First-principles data

At the rev-vdW-DF2 level, the reaction Ru(Me-amd)2(CO)2(g) → Ru(s) + 9/2 C(s) + CO2(g) + 2 N2(g) + 9/2 CH4(g) (Me-amd: N,N'-dimethylacetamidinate) (remark: this method missed its lab check, putting depositions too far uphill) shows an electronic energy of reaction of -3.36 eV, a ΔG_rxn (200 °C, each gas at 1 bar) of -7.67 eV, a ΔG_rxn (300 °C, each gas at 1 bar) of -8.46 eV and a ΔG_rxn (400 °C, each gas at 1 bar) of -9.24 eV.

At the rev-vdW-DF2//r2SCAN+rVV10 level, the reaction O-H* + HfCl4 → O-HfCl3* + HCl at a full inhibitor layer of CF3COOH (bound by CF3COOH + OH* → C2O2F3* + H2O; 3.4 per nm²) on non-crystalline SiO₂ with 4.1 surface OH groups per square nanometer (1.45 nm² periodic slab model) (remark: not checked against measurements; one patch of a glass that a learned potential made; the slab has a lower form) shows an E_TS − E(separated reactants) of 0.82 eV, an activation barrier relative to the adsorbed state of 1.34 eV, an E_TS(inhibited) − E_TS(uninhibited), each at its best site of 1.28 eV, an energy change of reaction from isolated reactants to adsorbed products of 0.80 eV and an E(separated products) − E(separated reactants) of 0.69 eV.

According to r2SCAN+rVV10, planar-constrained hexagonal h-Al₀.₆₇Sc₀.₃₃N with 8.33% of the cations replaced by Y (lattice-matched in plane to wurtzite (0001), biaxially strained by +3%, one SQS supercell (Al₂₈Sc₁₆Y₄N₄₈)) (remark: not checked against measurements) has a ΔE relative to the wurtzite film of 76.5 meV per formula unit.

According to B2GP-PLYP-D3(BJ)//ωB97X-D3(BJ), BrF → Br + F (gas phase) (remark: not checked against measurements) has a bond strength (BDE, 0 K) of 2.39 eV.

At the r2SCAN+rVV10 level, the reaction GeH4(g) → GeH3* + H* (dissociative adsorption) at the two atoms of one dimer (bare Si and bare Si) on uncovered Si₀.₅Ge₀.₅(001) growth surface with 2×1 surface symmetry (2.46 nm² simulation cell) (remark: one random arrangement of the alloy) shows a d(Ge–Si) at the TS (bond formed) of 2.95 angstrom, a d(H–Si) at the TS (bond formed) of 1.60 angstrom, a transition-state interatomic distance of the Ge–H bond broken in the reaction of 1.82 angstrom and a lower bound on the imaginary frequency of the transition state of 235 cm⁻¹.

At the r2SCAN+rVV10 level, the band of the symmetric Si-C stretch of CH3 bonded to Si (mixed with the symmetric Si-O stretch of O bonded to two Si; rock of CH3 bonded to Si; one mode per cell) at the reacting site after the step O-H* + SiMe3(NMe2) → O-SiMe3* + HNMe2 on Si(100)-(2×1), with one OH and one H on each dimer, and every OH on the same side of the row (1.2 nm² cell) (remark: not checked against measurements; this method's intensities are noisy on Si and Ge, and weak ones by twofold or more; the product may have lower forms) shows a surface-normal component of the infrared intensity per cell of 0.7 km/mol.

At the ωB97M-V//ωB97X-D3(BJ) level, the gas-phase dissociative electron attachment e⁻ + GaBr3(PMe3) → GaBr2(PMe3) + Br⁻ (remark: not checked against measurements) shows a 0 K thermochemical threshold energy of 0.54 eV.

At the harmonic transition-state theory on r2SCAN+rVV10//rev-vdW-DF2 level, the decomposition of surface-bound NH₃ to surface-bound NH₂ and H on Mo(110) with 7.1 coadsorbed CO per nm² (periodic surface cell of 1.12 square nanometres) (remark: the same calculation in rev-vdW-DF2 missed its lab check on clean surfaces' barriers; the layer rearranges into a higher form than its reference, and a lower one may exist) shows a log10 k_fwd (s⁻¹) at 200 °C of 2.8, a log10 k_fwd (s⁻¹) at 300 °C of 4.5, a log10 k_fwd (s⁻¹) at 400 °C of 5.7 and a log10 of the reverse rate constant in s⁻¹ at 300 °C, per site at unit coverages of 0.6.